Q: What does HSE06 give for LaZnAl (space group Pnma)?
A: The D(E) averaged from about 0.4 eV below to about 0.4 eV above E$_F$ is 0.395 states/eV per atom.

Task: estimate the r2SCAN result for a lead-for-copper substitution (Pb$_\text{Cu}$) in Cu$_2$GeS$_3$ (space group Imm2) (1 in 10).
Answer: lattice parameter a 3.923 Å, b 11.21 Å, c-axis lattice parameter 5.247 Å, avg. dopant–NN distance (4 neighbors) 2.802 Å and volumetric strain based on volume per atom 5.054 %